Calculated properties

DFT-r2SCAN gives WPd6Cu (P4/mmm, tetragonal) a width of the photon-energy range with hyperbolic dispersion of 0.00 eV and an average interband ε₂ between 800 and 2500 nm of 51.